First-principles data

1. 24R-silicon carbide, Re dopant on a Si site (ReSi) (site 6 of 8), 4.17% Re: r²SCAN unit cell dimension a 3.092 Å, lattice constant c 60.72 Å, average distance from the impurity site to the 4 nearest atoms 1.999 Å, lattice volume change on a per-atom basis 1.304 %
2. AlCr₄ (1 1 0) surface (I4/m, #87), 18.1 Å film: HSE06 calculated band-gap energy 0.00 eV
3. CuS₄Se₄Zr₄ (0 0 1) surface (F4̄3m, #216), 15.6 Å film: LDA (remark: doubtful: it includes the strain energy of another functional's geometry) surface energy σ 0.56 J m-2
4. AgAu₅Pd₆ (P2/m, #10): PBEsol elastic Debye temperature θ_D 242.8 K
5. vacancy-ordered double perovskite Cs2TeBr6 (Fm-3m), (111) surface, 18.8 Å film: LDA valence band maximum below the vacuum level 6.22 eV
6. As₅BGa₂In₂ (I4̄m2, #119): r²SCAN unit cell dimension a 3.970 Å, lattice constant c 29.08 Å, theoretical density 5.466 g/cm^3, mean distance to the closest neighbouring atom 2.416 Å, shortest interatomic contact 2.264 Å
7. MgPt4Pd4 (I4/mmm), neutral Pt-on-Pd antisite, 27-atom cell, from the pure elements: mBEEF (remark: doubtful: it includes the strain energy of another functional's geometry) E_f -0.05 eV
8. GaIn₅P₅Sb (Pmm2, #25), neutral P monovacancy (VP) (site 4 of 5), 24-atom cell: r²SCAN (remark: doubtful) total magnetic moment per cell 0.482 Bohr magnetons, maximum site-projected spin moment 0.053 Bohr magnetons